{"compound": "Ag14ZnIn", "space_group": "Amm2", "method": "DFT (r2SCAN)", "volume [Å³ per atom]": 17.4}